Calculated properties

Crystal  Space group  Case  Method  Remark  Result
AlPd2Cu  P4/mmm  -  EAM (force field)  doubtful: it relaxed to a cell whose proportions differ from the given one's by over 8%  modulus of rigidity (Hill average) 43.02 GPa; aggregate Young's modulus Y (VRH) 117.0 GPa; C11 176.7 GPa; C12 127.0 GPa; C13 119.4 GPa; C33 163.7 GPa
orthorhombic Sc2O2Se  Immm  -  PBEsol  -  calculated E_gap 2.1 eV
tetragonal Ru3Co2  I4/mmm  +2.4% uniaxial strain along [001], other dimensions held  LDA  -  density of states within about 0.2 eV of the Fermi energy 1.298 states/eV per atom; spin polarization P close to the Fermi level -8.15 %; largest local magnetic moment (spin contribution) 1.038 Bohr magnetons; magnetocrystalline anisotropy energy (positive for an easy axis) -0.010 meV per atom; magnetocrystalline anisotropy energy density (positive for an easy axis) -0.130 MJ/m³; orbital magnetic moment μL of the most magnetic species 0.047 Bohr magnetons
monoclinic Sc4S4TeSe  C2/m  -  rev-vdW-DF2  -  hole effective mass (harmonic mean over directions) 0.324 m_0
tetragonal BeHg4Se5  I-4  -1.6% biaxial strain in the (100) plane  B1WC  -  calculated E_gap 0.5 eV
trigonal Mg3Cd3S4Se2  P3m1  -3% biaxial strain in the (0001) plane  GAM  -  mean atomic volume 25 Å^3/atom
monoclinic NiPtTe10  C2/m  -2% biaxial strain in the (001) plane  PBEsol  -  density of states within about 0.4 eV of the Fermi energy 0.427 states/eV per atom; total energy per atom referenced to zero strain 6.151 meV per atom; average in-plane normal stress (+ tensile, − compressive) -1.883 GPa
monoclinic SrCaP4  C2  -  r²SCAN+rVV10  doubtful: the k-mesh, or the interpolation on it, may be too coarse  density of states within about 0.2 eV of the Fermi energy 0.237 states/eV per atom